Computed values

Q: What does GGA-PBEsol give for Ag2GaBSe4 (I-4, no. 82)?
A: The formation energy from the elements is -0.24 eV per atom.